Simulation summary

Calculations on gas-phase negative ion formation via e⁻ + TaO2Br → TaO2 + Br⁻ with B2GP-PLYP-D3(BJ)//ωB97X-D3(BJ) (remark: not checked against measurements) yield a thermochemical threshold energy at 0 K of 0.74 eV.

Calculations on BaTiO3 (space group No. 99) (tetragonal perovskite structure, in tension along [110], other stresses relaxed) with r2SCAN (remark: in r2SCAN the structure is unstable, or nearly so, even before it's strained; on a coarse k-mesh that may miss the band edges) yield a band gap (at r2SCAN's highest stress) of 0.06 eV.

Calculations on an O atom (bonded to 3 Ga; 3.07 Å from the defect) at interstitial H (charge -1; as H on metal; nearest metals Ga at 1.5 Å, Ga at 2.0 Å, Ga at 3.2 Å, Zn at 3.3 Å and Ga at 3.6 Å) in amorphous Ga-Zn oxide (Ga:Zn = 5:1) with HSE06 on r2SCAN geometries (remark: such values missed their lab check; a learned potential made the glass; usually not the lowest form at this charge; includes a lasting rearrangement of the glass) yield a quadrupole coupling C_Q of ¹⁷O of 4.38 MHz.

Calculations on the reaction O-[C3H9Si]* + AlMe3 → O-AlMe2* + [C3H9Si]Me (AlMe3 = trimethylaluminium) at a full inhibitor layer of (dimethylamino)trimethylsilane (bound by SiMe3(NMe2) + H* → SiC3H9* + C2H7N; 2.7 per nm²) on amorphous Al2O3 surface with an OH density of 7.2 nm⁻² (1.11 nm² cell, gas at 10 Pa) with transition-state theory on HSE06-D3(BJ)//r2SCAN+rVV10 (remark: not checked against measurements; one patch of a glass that a learned potential made; the slab has a lower form; with estimated vibrations) yield a log10 of the net rate per site in s⁻¹, ignoring competing reactions (150 °C) of -9.4, a log10 of the net rate per site in s⁻¹, ignoring competing reactions (250 °C) of -8.0 and a log10 of the net rate per site in s⁻¹, ignoring competing reactions (350 °C) of -7.1.

Calculations on magnesium on the indium site (MgIn) in ZnInGaO4 (space group No. 160) with DD-RSH-CAM (remark: a charge may not be stable; the host's gap may be too wide; this method missed its lab check) yield a transition level above valence band (0/-1) of 1.68 eV and a transition level below conduction band (0/-1) of 2.79 eV.

Calculations on HCl-induced splitting of Al(OH)2(H2O)-OAl(OH)2(H2O) (Al2O3 model cluster) at its Al–O bond under aqueous conditions (3 further explicit waters, etchant at 1 mol/L, its parts already together, a path on which the metal first binds the new group) with DLPNO-CCSD(T)/CBS//B3LYP-D4 plus ωB97M-V/SMD solvation (remark: this method missed its lab check; the metal has fewer neighbors than in many solids, so may react far more easily than its film; the metal may hold too few waters; ωB97M-V's barriers on metals are below measured ones; forms with a further bridge, which can be much lower, were left out) yield a Gibbs energy barrier at 25 °C (largest rise from the reactants or any minimum reached first) of 63.4 kJ/mol and a log10 of the Eyring rate per bond in s⁻¹ (25 °C, 1 mol/L of preassociated etchant) of 1.7.

With harmonic transition-state theory on RPBE//rev-vdW-DF2, we obtain for the reaction Al(CH3CH(CH2)CH3)3I* → Al(CH3CH(CH2)CH3)2I* + CH3CH(CH2)CH3* on Al-terminated θ-CuAl2(001) (remark: only an estimate, as no saddle converged) a log10 of the forward rate constant in s⁻¹ (200 °C) of 10.8, a log10 of the forward rate constant in s⁻¹ (300 °C) of 11.2, a log10 of the forward rate constant in s⁻¹ (400 °C) of 11.5 and a log10 of the backward rate constant in s⁻¹ (300 °C, per site at unit coverages) of 6.1.

Calculations on the gas-phase electron-impact dissociative ionization SiBrI3 + e⁻ → Br⁺ + SiI3 + 2e⁻ with r2SCAN-D4//ωB97X-D3(BJ) (remark: not checked against measurements) yield a thermochemical threshold energy at 0 K of 15.27 eV.

With PBE0-D3(BJ)/SMD//B3LYP-D4, we obtain for the Si–O bond-breaking reaction in the etching of SiO2 by aqueous OH⁻ with N(CH3)4⁺, modeled by the Si(OH)2F-OSiH3 cluster (3 further explicit waters, etchant at 1 mol/L, its parts already together, associative path) (remark: this method missed its lab check) a Gibbs energy of the reactant complex relative to the separated reactants (25 °C) of -32.8 kJ/mol, a Gibbs energy of the first transition state relative to the separated reactants (Si-O forms and 2 H transfers, 25 °C) of 23.6 kJ/mol, a Gibbs energy of the intermediate relative to the separated reactants (adduct, 25 °C) of -23.8 kJ/mol, a Gibbs energy of the second transition state relative to the separated reactants (Si-O breaks, 25 °C) of 13.3 kJ/mol and a Gibbs energy of the product complex relative to the separated reactants (25 °C) of -39.4 kJ/mol.

With transition-state theory on PBE0-D3(BJ), we obtain for the gas-phase reaction Nb(OMe)5 + NH3 → Nb(NH2)(OMe)4 + MeOH (remark: not checked against measurements; the saddle lies below the separated products; the barrier from the reactants' complex may be much higher) a log10 of the rate per molecule in s⁻¹ under 100 Pa of the co-reactant (200 °C) of 0.4, a log10 of the rate per molecule in s⁻¹ under 100 Pa of the co-reactant (300 °C) of 0.6 and a log10 of the rate per molecule in s⁻¹ under 100 Pa of the co-reactant (400 °C) of 0.8.

With optB88-vdW//PBE0-D3(BJ), we obtain for the gas-phase reaction Al(CH2CHCH2)I2 → Al(CH2CHCH2)I + I (remark: not checked against measurements) a reaction enthalpy at 298 K of 300.5 kJ/mol.

Calculations on the gas-phase dissociative ionization e⁻ + MoMe(CO) → Mo(CO) + CH3⁺ + 2 e⁻ with CCSD(T)//ωB97X-D3(BJ) (remark: not checked against measurements) yield a thermochemical threshold energy at 0 K of 12.46 eV.

Calculations on MoO2Br2 adsorbed on AlN(0001) with 3/4 ML NH2 and 1/4 ML NH3 on the top-layer Al atoms (1.00 nm² cell) with transition-state theory on ωB97M-V//r2SCAN+rVV10 (remark: not checked against measurements; includes a surface proton's move; the polar slab has an unscreened field) yield a log10 of the rate constant of molecular desorption in s⁻¹ (150 °C) of 12.4.

Calculations on the gas-phase ion-pair formation e⁻ + GaMe(OiPr) → GaMe⁺ + OiPr⁻ + e⁻ with r2SCAN-D4//ωB97X-D3(BJ) (remark: not checked against measurements) yield a thermochemical threshold energy at 0 K of 8.49 eV.

With HSE06, we obtain for the hydrogen interstitial (H_i) in the vicinity of the SiO2–4H-SiC(1-100) interface (5.6 Å into the amorphous SiO2 from interface 2, bonded to 1 O at charge +1, bonded to 1 Si at charge -1) (remark: one site in one model) a net spin moment (charge state +1) of 0.00 μB, a length of the H atom's shortest bond, to O (charge state +1) of 0.973 Å and an intrinsic atomic orbital (IAO) charge of the H atom (charge state +1) of 0.44 e.

With PBEsol ΔSCF on r2SCAN+rVV10 geometries, we obtain for a C atom (in C5H4N; bonded to H, N and C) of reacted pyridine (split into C5H4N (on Ir and O) and H (on Ir)) on Ir(111), with a quarter layer of O in fcc hollows (2×2) (coverage 0.98 per nm²) (remark: not checked against measurements; other products may be lower) a core-level C 1s binding-energy shift (relative to C bonded to H, N and C in gaseous pyridine, after adding the adsorbate-free surface's work function) of -0.99 eV.

With LAK with a full core hole on r2SCAN geometries, we obtain for an O atom (neighbours In at 2.16 Å (which has 5 O), In at 2.27 Å (5 O), In at 2.29 Å (6 O), In at 2.38 Å (6 O); 2.02 Å from the defect) at an O vacancy (charge +2; the missing O was bonded to 3 In and 1 Ga; nearest metals In at 2.0 Å, In at 2.4 Å, In at 2.7 Å, Ga at 2.9 Å and In at 3.2 Å) in amorphous phase of In-Ga-Zn-O with 4:2:3 cation stoichiometry (remark: such values missed their lab check; a learned potential made the glass) a shift of the onset of the O K-edge absorption (relative to the same atom without the defect) of -0.27 eV and a shift of the centroid of the O K-edge absorption (relative to the same atom without the defect) of -0.38 eV.

Calculations on the etch step (*Ge)(*GeH)2GeH + HF(g) + H2O(g) → (*Ge)(*GeH)GeHF + *GeH2 + H2O(g) (HF breaking the Ge-Ge chain bond, with H2O as the proton's relay) on H-terminated Ge(110) (one H per surface Ge atom) (1.36 nm² cell) with r2SCAN+rVV10 (remark: its k-points omit Γ, so the gap may be too wide) yield a highest occupied level of the slab (before the step, relative to vacuum) of -4.97 eV, a lowest unoccupied level of the slab (before the step, relative to vacuum) of -2.84 eV and a highest occupied level of the slab (after the step, with any gaseous product gone, relative to vacuum) of -5.13 eV.

Calculations on the aqueous cleavage of the Si-Ge bond of SiH2(OH)-Ge(SiH3)3 (a cluster model of SiGe) by F⁻ (3 further explicit waters, etchant at 1 mol/L, associative path) with LC-ωPBE-D3(BJ)/SMD//B3LYP-D4 (remark: this method missed its lab check; the change with temperature is unreliable; ωB97M-V's barriers for Ge and SiGe are far above those from measured etch rates) yield a log10 of the Eyring rate per bond in s⁻¹ (80 °C, 1 mol/L of etchant) of 1.9.

With PBEsol + Boltzmann transport with a constant mean free path, we obtain for B2 PdAl (r2SCAN structure) (remark: not checked against measurements) a transverse orbital magnetoresistance Δρ/ρ (averaged over three axes, with field times mean free path at 100 T nm) of 0.65 %, a transverse orbital magnetoresistance Δρ/ρ (averaged over three axes, with field times mean free path at 1000 T nm) of 14 %, a longitudinal orbital magnetoresistance Δρ/ρ (averaged over three axes, with field times mean free path at 100 T nm) of 0.13 % and a longitudinal orbital magnetoresistance Δρ/ρ (averaged over three axes, with field times mean free path at 1000 T nm) of 5.3 %.

Calculations on Cl-atom loss on electron ionization of gaseous InClI2 (products: InI2⁺ + Cl + 2 e⁻) with PBE0-D3(BJ)//ωB97X-D3(BJ) (remark: not checked against measurements) yield a thermochemical threshold energy at 0 K of 10.94 eV.

With HSE06 (relaxed in HSE06), we obtain for O interstitial in 5:1:6 (In:Ga:Zn) amorphous In-Ga-Zn oxide (at a site where it rests at charge 0 as a peroxide ion, with O bonded to In at 2.24 Å, In at 2.31 Å, Zn at 2.42 Å, and O bonded to In at 2.20 Å, In at 2.31 Å, In at 2.35 Å, Fermi level at the conduction band minimum, against ½O2) (remark: a learned potential made the glass; not checked against measurements, and a related check on crystals missed; one site in one model) a formation energy (charge 0) of 0.23 eV, a formation energy (charge -1) of 0.05 eV and a formation energy (charge -2) of -1.06 eV.

With transition-state theory on HSE06-D3(BJ)//r2SCAN+rVV10, we obtain for the reaction O-H* + Ru(EtCp)(NC4H4) → O-Ru(EtCp)* + pyrrole (Ru(EtCp)(NC4H4) = (ethylcyclopentadienyl)(pyrrolyl)ruthenium) at a full inhibitor layer of (dimethylamino)trimethylsilane (bound by SiMe3(NMe2) + H* → SiC3H9* + C2H7N; 0.7 per nm²) on methylated amorphous SiO2 (a model of SiOCH), with 2.8 Si-CH3 and 1.4 OH per nm² (1.45 nm² cell, gas at 10 Pa) (remark: not checked against measurements; from a constrained structure, not a true saddle; one patch of a glass that a learned potential made; the slab may have a lower form; the true top may be higher; with estimated vibrations) a Arrhenius activation energy of the reaction from the adsorbed state (250 °C) of 1.15 eV, a log10 of the rate constant of the reaction from the adsorbed state in s⁻¹ (250 °C) of 0.8 and a log10 of the reaction probability per collision (250 °C) of -14.9.

With r2SCAN on HSE06 geometries, we obtain for nitrogen on the oxygen site (NO) in HfZrO4 (space group No. 7) (polar orthorhombic phase, Hf and Zr in alternate (001) planes, charge +2, spin 1/2, on the O site with 2 Hf and 1 Zr at a mean 2.11 Å, about C1 symmetry, nucleus: O with 2 Zr at 2.05 to 2.16 Å and 1 Hf at 2.10 Å, 2.57 Å from the atom with the most spin) (remark: in a test radical the isotropic part was over 25% off the all-electron value) an isotropic ¹⁷O hyperfine coupling a of -12.0 MHz and an axial ¹⁷O hyperfine coupling b (A∥ = a + 2b) of -6.39 MHz.

Calculations on the ScFCl⁻ + Cl dissociation channel of electron attachment to an isolated ScFCl2 molecule with B2GP-PLYP-D3(BJ)//ωB97X-D3(BJ) (remark: not checked against measurements) yield a thermochemical threshold energy at 0 K of 3.99 eV.

With r2SCAN+rVV10, we obtain for one Cl2 molecule in borophosphosilicate glass with three B and two P to 14 Si (modelled as Si28B6P4O75) (at one cell's bottleneck, in a ring of 11 Si, 2 B, 1 P and 14 O atoms, centred 1.82 Å from the nearest atom of the undisturbed glass, closest contact Cl to O 2.68 Å, at the transition state) (remark: the glass is a bond-switching model) a harmonic wavenumber of the guest with the glass held still (highest mode) of 570 cm-1, a harmonic wavenumber of the guest with the glass held still (2nd highest mode) of 210 cm-1, a harmonic wavenumber of the guest with the glass held still (3rd highest mode) of 150 cm-1, a harmonic wavenumber of the guest with the glass held still (4th highest mode) of 120 cm-1 and a harmonic wavenumber of the guest with the glass held still (5th highest mode) of 80 cm-1.

With PBEsol, we obtain for S substituting for Mo at the coincidence interface of tetragonal MoSi2(110) with β-Si3N4(0001) (one solute atom per 0.53 nm², matched at 3:1 surface cells, rotated by 29.9°, Si3N4 strained by 3.1% and 2.8%) (remark: the same calculation in r2SCAN missed its lab check; an idealized interface, with no sites tried inside the Si3N4; the fracture surfaces are metastable; includes a transfer of charge that parted faces wouldn't have) a Rice-Wang change in the work of separation per solute atom (negative if embrittling) (solute on the Si3N4 fracture surface) of 0.38 eV.

With r2SCAN, we obtain for Hf-doped InGaZnO4 (R3m, 25% of In sites substituted, 3.1×10²¹ cm⁻³) (crystal with Ga and Zn in separate layers, periodic array of neutral dopants, at the undoped r2SCAN lattice, no spin-orbit coupling) (remark: the same calculation in HSE06 missed its lab check) a computed change in the band gap (undoped host with as many electrons in jellium) of -0.003 eV, a rise of the absorption edge (undoped host with as many electrons in jellium) of 1.999 eV, an optical effective mass (undoped host with as many electrons in jellium) of 0.656 m_e and a unscreened plasma energy (undoped host with as many electrons in jellium) of 2.54 eV.

With LAK on r2SCAN geometries, we obtain for an O atom (bonded to 2 In and 2 Zn at 1.96 to 2.19 Å) in amorphous phase of In-Ga-Zn-O with 1:2:1 cation stoichiometry (defect-free, quenched sample 3) (remark: such values missed their lab check; a learned potential made the glass; the sign means little, as η is near 1) a quadrupole coupling C_Q of ¹⁷O of 1.43 MHz.

Calculations on the gas-phase reaction SbCl3(SMe2) → SbCl3 + Me2S with PBE0-D3(BJ) yield a Sb-S distance to the leaving ligand in the reactant of 3.088 Å, a total Wiberg-Mayer bond order to the leaving ligand of 0.20, a relaxed force constant of the bond that breaks of 21 N/m, a Bader charge on the leaving ligand in the reactant of 0.09 e and an electronic dissociation energy to unrelaxed fragments of 55 kJ/mol.

With rev-vdW-DF2, we obtain for substitutional W at a site 5.2 Å below the Rh(110) surface a height of W above the clean surface's top atoms of -5.24 Å, a displacement of W from the lattice site of 0.01 Å, a distance from W to the nearest Rh of 2.64 Å, a Bader charge of W of 1.08 e and a largest displacement of a host atom of 0.05 Å.

With transition-state theory on rev-vdW-DF2//r2SCAN+rVV10 (no better than guessing on published processes), we obtain for the initial uptake of RuO4 with no inhibitor on clean molybdenum (110) versus OH-terminated amorphous SiO2 (4.1 OH/nm²) (precursor at 10 Pa) (remark: this method missed its lab check on sticking probabilities; first steps on ideal surfaces, not a film's selectivity; one patch of a glass that a learned potential made; the limits are for a further step that takes 1 s or no time; the slab has a lower form; this approach missed its lab check on selectivity; uptake on Mo(110) may be too high) a lower limit of log10 of the uptake rate on Mo(110) over that on SiO2 (150 °C) of 12.2, a lower limit of log10 of the uptake rate on Mo(110) over that on SiO2 (250 °C) of 10.7, a lower limit of log10 of the uptake rate on Mo(110) over that on SiO2 (350 °C) of 9.6, a upper limit of log10 of the uptake rate on Mo(110) over that on SiO2 (150 °C) of 24.7, a upper limit of log10 of the uptake rate on Mo(110) over that on SiO2 (250 °C) of 23.1 and a upper limit of log10 of the uptake rate on Mo(110) over that on SiO2 (350 °C) of 21.9.